Q: What does rev-vdW-DF2 give for CH3C adsorbed on Ni(111)?
A: The d(C_ads–Ni_surf), shortest is 1.85 Å, the C–C bond length in the adsorbate is 1.49 Å and the adsorbate C–H bond length is 1.10 Å.

Q: What does vdW-DF2 give for clean NiAl(110) with adsorbed COS (undissociated, 1.08 molecules/nm²) (remark: at best metastable, as a reacted form is lower in r2SCAN+rVV10)?
A: The length of the shortest adsorbate-to-surface C-Ni bond is 1.93 Å.

Task: estimate the rev-vdW-DF2 result for CH3CNC(CH3)NC(CH2)CH2 adsorbed on Ni-terminated δ-Ni2Si(100) (axes b < a < c).
Answer: d(C_ads–Ni_surf), shortest 1.85 Å, d(N_ads–Ni_surf), shortest 1.92 Å, d(N_ads–Si_surf), shortest 1.90 Å, length of the longest C-C bond within the adsorbed species 1.50 Å and longest C-N bond length in the adsorbate 1.44 Å